Simulation summary

Within one-shot HSE06 on r2SCAN+rVV10 orbitals and geometries, a slab model of the orthorhombic Pca21 HfO2 (100) surface (free-standing, 6 cation layers) (polar axis c, 1×2 cell, bare, doped with 1 Nb for Hf and 1 N for O per 51 Å² cell, dopants in the middle layers) (remark: not checked against measurements; the doped film is only metastable) is found to have a solution energy (taking up monoclinic NbON and giving off monoclinic HfO2) of 0.516 eV per Nb.